Computed values

r2SCAN+rVV10 gives CaTe(100)/SrMg$_2$As$_2$(0001) an ideal work of separation (W$_{sep}$) of 0.498 J m-2, a shortest distance across the interface of 2.92 Å and an interfacial dipole of -0.0336 eV.
r2SCAN+rVV10 with HSE06 band edges gives C2/c Al2Ge2O7(11-1) on I-42m Zr3GeO8(103) a hole barrier from Al$_2$Ge$_2$O$_7$ into Zr$_3$GeO$_8$ of -0.336 eV and an electron barrier from Zr$_3$GeO$_8$ into Al$_2$Ge$_2$O$_7$ of -0.394 eV.